triclinic CaV$_{2}$O$_{4}$ (space group P$\bar{1}$, No. 2) was studied in harmonic phonons (r2SCAN+U, with PBEsol+U's Born charges), where its r2SCAN+U frequency of the lowest zone-center optical mode (imaginary reported as negative) equals 145 1/cm, its highest zone-centre mode frequency from r²SCAN+U, neglecting LO–TO splitting equals 606 1/cm, its lowest phonon frequency at cell-doubling wave vectors (r2SCAN+U, negative if imaginary) equals 54 1/cm, its frequency of the most unstable phonon mode from r²SCAN+U (negative, or 0 if all modes are stable) equals 0 1/cm, its highest r2SCAN+U phonon frequency equals 672 1/cm and its centroid of the r2SCAN+U phonon DOS equals 366 1/cm. trigonal AlVO$_{4}$ (space group P3$_{1}$21, No. 152) (element: V) was studied in r2SCAN+U, harmonic, where its r2SCAN+U frequency of the lowest zone-center optical mode (imaginary reported as negative) equals 29 1/cm, its highest zone-centre mode frequency from r²SCAN+U, neglecting LO–TO splitting equals 1040 1/cm, its lowest phonon frequency at cell-doubling wave vectors (r2SCAN+U, negative if imaginary) equals 27 1/cm, its frequency of the most unstable phonon mode from r²SCAN+U (negative, or 0 if all modes are stable) equals 0 1/cm, its highest r2SCAN+U phonon frequency equals 1052 1/cm and its centroid of the r2SCAN+U phonon DOS equals 454 1/cm. Within r2SCAN+U, harmonic, orthorhombic LiTiO$_{2}$ (space group Fddd, No. 70) is found to have a r2SCAN+U frequency of the lowest zone-center optical mode (imaginary reported as negative) of 176 1/cm, a highest zone-centre mode frequency from r²SCAN+U, neglecting LO–TO splitting of 505 1/cm, a lowest phonon frequency at cell-doubling wave vectors (r2SCAN+U, negative if imaginary) of -351 1/cm, a frequency of the most unstable phonon mode from r²SCAN+U (negative, or 0 if all modes are stable) of -876 1/cm and a highest r2SCAN+U phonon frequency of 1058 1/cm. monoclinic Li$_{3}$Ti$_{2}$O$_{5}$ (space group C2/m, No. 12) was studied in harmonic phonons (r2SCAN+U, with PBEsol+U's Born charges), where its r2SCAN+U frequency of the lowest zone-center optical mode (imaginary reported as negative) equals 91 1/cm, its highest zone-centre mode frequency from r²SCAN+U, neglecting LO–TO splitting equals 667 1/cm, its lowest phonon frequency at cell-doubling wave vectors (r2SCAN+U, negative if imaginary) equals 53 1/cm, its frequency of the most unstable phonon mode from r²SCAN+U (negative, or 0 if all modes are stable) equals 0 1/cm, its highest r2SCAN+U phonon frequency equals 837 1/cm and its centroid of the r2SCAN+U phonon DOS equals 387 1/cm.